At the HSE06 on r2SCAN geometries level, an In atom (bonded to 5 O at 2.08 to 2.24 Å) in amorphous In-Zn oxide (In:Zn = 5:1) (defect-free, quenched sample 6) (remark: such values missed their lab check, which had only other elements; a learned potential made the glass) shows a ¹¹⁵In NQCC (C_Q) of 271 MHz.